DFT-LDA predicts that monoclinic (P21/c) Hf0.5Zr0.5O2 with Ti on 6.25% of the cation sites (clamped to the polar phase's (001) plane at +1% biaxial strain, in its own lowest orientation, one quasi-random Hf15Zr15Ti2O64 cell) (remark: not checked against measurements) has an ε<sub>r</sub>^S (static, mean) of 20.2, a static permittivity normal to the film at fixed strain, with its long axis along the film's normal and its twofold axis in the film's plane of 16.3, a one third of the trace of the optical dielectric tensor of 5.30, a lowest principal static dielectric constant at constant strain of 15.9, an intermediate principal value of the clamped static dielectric tensor of 21.8 and a largest principal static dielectric constant at fixed strain of 23.0. DFT (PBEsol) predicts that perovskite LaLuO3 ((001) film at +1% biaxial strain, space group P21/m, pseudocubic axes a ≤ b, single domain at 0 K and fixed strain) (remark: not checked against measurements) has a directionally averaged static relative permittivity ε<sub>r</sub> of 32.3, an out-of-plane static dielectric constant of 27.2, a static dielectric constant along a of 31.4, a static permittivity ε<sub>b</sub> of 38.2 and a zero-frequency relative permittivity for E ∥ c of 27.2.